According to r2SCAN+rVV10, a (211)-oriented surface of CaGdHg₂ (No. 225) has a work function of 3.25 eV.